Computed values

Zr2CTl [P63/mmc], on the lattice of Zr2CSn
functional: SevenNet-0 (machine-learned potential)
bulk modulus K: 126 GPa